Computed values

Crystal	Space group	Functional	Formation enthalpy [eV/atom]
Si2I2Br3	P-1	r2SCAN+D4	-0.45